Simulation summary

trigonal F6GaNi (P312, #149) by r²SCAN+U -> formation energy -2.33 eV per atom
monoclinic As4Ge5 (C2/m, #12) by r²SCAN -> formation energy -0.03 eV per atom